Simulation summary

## CH3 on Al/Ni-terminated NiAl(110) with preadsorbed acac (2.4 nm⁻²), 1.64 nm² cell, acac: acetylacetonate
rev-vdW-DF2 results
d_min(C–Ni), adsorbate C to surface Ni: 2.10 Å
d_min(C–Al), adsorbate C to surface Al: 2.40 Å
d_max(C-H) within the adsorbate: 1.11 Å